{"formula": "Ga-Zn-O in the amorphous phase (Ga:Zn at. ratio 5:1)", "case": "Zn atom (bonded to 5 O; 3.90 Å from the defect) at an O vacancy (charge +2; the missing O was bonded to 3 Ga; nearest metals Ga at 2.6 Å, Ga at 2.7 Å, Ga at 2.8 Å, Ga at 3.0 Å and Ga at 3.4 Å)", "xc": "r²SCAN", "remark": "not checked against measurements; a learned potential made the glass; without the cell's charged background, about 0.2 eV higher per unit of positive charge; with the core hole its sign may differ", "initial-state Zn 1s binding-energy shift (relative to its element's mean in the defect-free film) [eV]": -0.10, "initial-state Zn 1s binding-energy shift (relative to the same atom without the defect) [eV]": 0.03}
{"formula": "rhodium silicide (RhSi)", "sg": "Pnma, no. 62", "case": "Ga impurity, rich limits set by the pure elements or spontaneous vacancies, ignoring other compounds", "xc": "PBEsol on r²SCAN geometries", "remark": "the same calculation in r2SCAN missed its lab check", "equilibrium activation energy of diffusion by Si vacancies, from its most stable site (Rh-rich) [eV]": 2.36, "equilibrium activation energy of diffusion by Si vacancies, from its most stable site (Si-rich) [eV]": 4.25}
{"formula": "amorphous In-Ga-Zn oxide (In:Ga:Zn = 1:2:1)", "case": "O atom (bonded to 1 In and 2 Ga at 1.85 to 2.10 Å), defect-free, quenched sample 6", "xc": "HSE06 on r²SCAN geometries", "remark": "such values missed their lab check; a learned potential made the glass", "quadrupole coupling C_Q of ¹⁷O [MHz]": 7.12}
{"formula": "O vacancy near the o-Hf0.5Zr0.5O2(100)/a-Al2O3 interface", "case": "1.0 Å into the amorphous Al2O3 from interface 2, at a site bonded to 2 Al + 1 Zr", "xc": "r²SCAN", "remark": "one site in one model; a lower structure may be missing; the same calculation in HSE06 missed its lab check", "transition level above valence band of orthorhombic Hf0.5Zr0.5O2 (+2/+1) [eV]": 2.54}